Computed values

Compound; Case; Theory; Mean B–N distance (defect B to 4 N neighbours) [Å]
wurtzite AlN; B_Al defect, defect charge 0, point group C3v; PBEsol at r2SCAN's lattice; 1.664